First-principles data

Rb2Pt(SeO3)2 (#12) by r2SCAN+rVV10 => density of states effective mass for electrons 3.2 m_e, effective conduction band density of states (300 K) 1.5e+20 cm⁻³, energy separation to the next conduction band 0.98 eV, hole effective mass 7.8 m_e, valence band DOS mass 15 m_e, effective valence band density of states (300 K) 1.5e+21 cm⁻³